Simulation summary

Within r2SCAN, hexagonal Ba5Ru2O9Cl2 (P6_3/mmc) is found to have a B/G ratio of 2.39, a P-wave velocity V_P of 4.21 km/s, a speed of sound (transverse waves) of 2.18 km/s, a Debye-averaged speed of sound of 2.44 km/s, a T_Debye of 266 K and a minimum lattice thermal conductivity κ_min of 0.64 W/m-K.

monoclinic SrHfGe2O7 (C2) was studied in r2SCAN, where its B/G ratio equals 2.22, its P-wave velocity V_P equals 5.85 km/s, its speed of sound (transverse waves) equals 3.10 km/s, its Debye-averaged speed of sound equals 3.47 km/s, its T_Debye equals 431 K and its minimum lattice thermal conductivity κ_min equals 1.2 W/m-K.